Calculated properties

When a surface Hf atom (bonded to 6 O, and to Cl of the adsorbate; 1.3 Å below the adsorbate-free surface's top heavy atom) beside reacted HCl (split into Cl (on Hf) and H (on O)) on clean monoclinic HfO<sub>2</sub>(-111) slab (adsorbed at a surface density of 0.76 × 10¹⁴ per cm²) is calculated with PBEsol ΔSCF on r²SCAN+rVV10 geometries (remark: its lab check passed, but had no case like this; other products may be lower; less sure for a transition metal in a compound), the core-level Hf 4f7/2 binding-energy shift (relative to the substrate's own line) is 0.10 eV.